Zr₂NiAs₄ [No. 115]
functional: HSE06
calculated E_gap: 0.0 eV

PtSb2 [Fm-3m]
functional: HSE03
calculated E_gap: 0.0 eV
experiment: PtSb2 (pyrite, Pa-3): band gap 0.1 eV (indirect, optical absorption)